| Compound | Space group | Functional | Calculated density [g/cc] | Mean nearest-neighbour distance [Å] | Unit-cell parameter a [Å] | b [Å] | Unit cell dimension c [Å] | Conventional unit-cell parameter β [deg] |
|---|---|---|---|---|---|---|---|---|
| Fe4CoNiB4 | C2/m | r2SCAN | 7.201 | 1.984 | 5.799 | 5.823 | 5.443 | 105.4 |